DFT results

[GW (G0W0@PBE)] Y2GeSiO7 (Cm): theoretical band gap E_g = 6.52 eV
[PBE+D3(BJ)] rhombohedral AsFMo (#160), +1.5% axial strain in the [11̄00] direction: theoretical band gap E_g = 1.01 eV
[GW (G0W0@PBE)] cubic SrF2 (Fm-3m): theoretical band gap E_g = 10.24 eV
[HSE06@PBE] rhombohedral ordered AlAs₀.₅Sb₀.₅ (#160), shear strain of +3.6% between the [0001] and [11̄00] directions: theoretical band gap E_g = 1.06 eV